Simulation summary

SevenNet-0 (machine-learned potential) predicts that AlIrSrO₆ (P3̄1c, #163) has a bulk modulus of 81 GPa. PET-OMat-S (machine-learned potential) predicts that AlGa₂Te₄ (P1, #1) has a bulk modulus of 23 GPa. PBEsol predicts that MnLiCs₂H₆ (P3̄m1, #164) has a bulk modulus of 18 GPa. EAM (force field) gives PdFe₃ (Immm, #71) a bulk modulus of 182 GPa.